First-principles data

Ta4N5 (I4/m), La diffusing interstitially by r2SCAN => Bader charge of La (at the transition state) 1.75 e, magnetic moment of La (at the transition state) 0 μB, relaxation volume (at the transition state) 31.9 Å³, shortest La-N distance (at the transition state) 2.24 Å
W2C (P-31m), La diffusing by the vacancy mechanism, substitutional on the W site, paired with V_W by r2SCAN => Bader charge of La (in the lowest state) 1.26 e, magnetic moment of La (in the lowest state) 0 μB, relaxation volume (in the lowest state) 4.1 Å³, shortest La-C distance (in the lowest state) 2.62 Å, shortest La-W distance (in the lowest state) 2.78 Å
La substituting for Ru in amorphous Ru46W28N26, averaged over the different sites by r2SCAN (remark: a learned potential made the glass) => Bader charge of La 1.29 e, Bader volume of La 17.6 Å³, magnetic moment of La 0 μB, distance from La to its nearest atom 2.40 Å